DFT results

compound & theory & remark & Pt-C distance in the transition state (breaking bond) [Å] & net Bader charge on the adsorbate in the transition state [e] & zero-point correction to the forward barrier [eV] \\
\hline
dissociation of adsorbed Pt(cyclo[CCHCHCHCH])(CH$_3$)$_3$ into Pt(CH$_3$)$_3$* and cyclo[CCHCHCHCH]* on Pt(111) & rev-vdW-DF2 & the saddle has no imaginary mode on a rigid slab & 2.79 & 0.22 & -0.01 \\